Simulation summary

| Crystal | System | Method | Remark | Stable charge q between the valence and conduction band edges of a-InGaZnO4 [e] |
|---|---|---|---|---|
| interstitial H atom in the vicinity of the a-Al2O3/a-InGaZnO4 interface | 2.1 Å deep in the amorphous InGaZnO4 measured from interface #1, number of bonds: 1 to O for charge +1 e, 1 to Zn for charge -1 e | DFT (r2SCAN) | one site in one model; shallow levels aren't counted | 1 |
| V_O+2F near the interface of a-SiO2 on a-InGaZnO4 (model 2) | distance from interface 2 into the amorphous SiO2: 0.5 Å | HISS | one site in one model; shallow levels aren't counted | 0.00 |
| Sn on Ga's site near the interface of amorphous HfO2 on amorphous InGaZnO4 | 3.3 Å into the amorphous InGaZnO4 from interface 1, at a site bonded to 4 O | hybrid DFT (HSE06) | one site in one model; shallow levels aren't counted; includes a wider rearrangement of the stack | 1 |